Calculated properties

r2SCAN predicts that Ca2Pt3InSi4 (P-4m2) has a Pt–Si nearest-neighbor distance of 2.37 Å, an In–Si nearest-neighbor distance of 2.63 Å and a Ca–Si nearest-neighbor distance of 3.17 Å.